Within r2SCAN meta-GGA, monoclinic ordered Hf0.5Zr0.5Se2 (space group C2/m, monoclinic) is found to have a r2SCAN gap without the coupling of 0.61 eV.
Within r2SCAN meta-GGA, monoclinic cesium dihydrogen phosphate (space group P21/c, monoclinic) is found to have a r2SCAN gap without the coupling of 5.97 eV.
trigonal Rb2PtO6H6 (space group P-3, trigonal) was studied in r2SCAN meta-GGA, where its r2SCAN gap without the coupling equals 3.23 eV.
Within r2SCAN meta-GGA, orthorhombic C10H8Br2CdN2 (space group Pban, orthorhombic) is found to have a r2SCAN gap without the coupling of 2.55 eV.